DFT results

compound, symmetry, system, functional, remark, Ga 2p BE shift vs. pristine crystal [eV], "Ga 2p BE shift due to initial-state effects, relative to the perfect lattice [eV]", screening contribution to the Ga 2p binding-energy shift with respect to the pristine crystal [eV]
indium gallium zinc oxide, P2/m, "pair made of a substitutional N impurity at the O site and antisite Ga on the Zn sublattice, Ga and Zn ordered in rows, charge 0, on the O site with 2 Ga at 1.89 to 1.90 Å and 2 Zn at 1.99 to 2.34 Å, atom: Ga with 4 O at 1.90 to 2.00 Å and 1 N at 2.00 Å, part of the defect", r2SCAN ΔSCF, "such values missed their lab check, which had only other elements", -0.28, -0.19, -0.09